a free-standing (100) film of 2 cation layers cut from non-polar orthorhombic (Pbcn) HfO2, indexed on a 4.9 × 5.7 × 5.2 Å cell, bare by r2SCAN+rVV10 (remark: not checked against measurements; the film left that phase as it relaxed, and what it became depends on the search; the k-mesh can miss a band edge) => ionisation energy (mean of both faces) 6.60 eV, electron affinity (mean of both faces) 1.98 eV, computed band gap (counting any surface states) 4.62 eV